r2SCAN shifted to the HSE06 gap predicts that BaTiRuO6 (P312, #149) has an α at 589 nm (direct transitions only) of 13 per μm.

HSE06+SOC gives holes in Sr3Lu2O6 (I4/mmm, #139) a (PF/τ)_max (300 K) of 18 ×10¹⁰ W/(m K² s) and a (PF/τ)_max (600 K) of 47 ×10¹⁰ W/(m K² s).

r²SCAN predicts that the 193Ir Mössbauer parameters of Fe3RhIr2 (Cmmm, #65) has an electric quadrupole splitting at the iridium nucleus of 0.25 mm/s, an EFG Vzz (Ir) of 1.59 ×10²¹ V/m² and a ηQ(Ir) of 0.30.

r2SCAN with HSE06 band edges gives substitutional Nb on the Hf site in Hf2N2S (Immm, #71) (remark: further charges may be stable) a (+1/0) charge transition level above the VBM of 2.21 eV, a (+1/0) charge transition level below the CBM of 0.99 eV, a (0/-1) charge transition level above the VBM of 2.49 eV, a (0/-1) charge transition level below the CBM of 0.72 eV, a (-1/-3) charge transition level above the VBM of 3.04 eV and a (-1/-3) charge transition level below the CBM of 0.16 eV.

r2SCAN+SOC gives Ru2MnGa (P4/mmm) an orbital moment μL of Ru for spins parallel to the c axis of 0.030 μB, an orbital moment μL of Mn for spins parallel to the c axis of 0.033 μB and an orbital magnetic moment of manganese with spins along the a axis of 0.024 μB.

r²SCAN gives the 193Ir Mössbauer parameters of Ba2Ir2Ga2B (C2/m, #12) an electric quadrupole splitting at the iridium nucleus of 1.70 mm/s, an EFG Vzz (Ir) of 10.7 ×10²¹ V/m² and a ηQ(Ir) of 0.44.

r²SCAN predicts that Ag2AuZn7 (Cm, #8) has an EFG Vzz (Au) of 11.1 ×10²¹ V/m², a ηQ(Au) of 0.38, a modulus of the gold nuclear quadrupole coupling e²Qq/h of 147 MHz and a max. NQR freq. (Au) of 75.3 MHz.

r²SCAN gives gallium nitride (0001) with a RhSn2 overlayer a specific interfacial energy of 1.43 J/m^2.

r²SCAN predicts that SrCaAl (C2/m, #12) has a net magnetization of 0.00 μB per atom.

r2SCAN+rVV10 with HSE06 band edges predicts that Fd-3m silicon(100) on a Pnma lead bromide (001) substrate (remark: this method missed its lab check) has a conduction band discontinuity ΔEc (positive if higher in Si) of 0.00 eV.

r2SCAN+SOC gives IrPdPt6 (P4/mmm, #123) a magnetocrystalline anisotropy constant of 0.058 MJ/m³ and a magnetocrystalline energy of 0.022 meV per magnetic atom.

r²SCAN gives CoInUS3 (Cmcm, #63) a density of states at the Fermi level of 0.27 per eV per atom and a band value of the electronic specific heat coefficient of 3.78 mJ/(mol K²).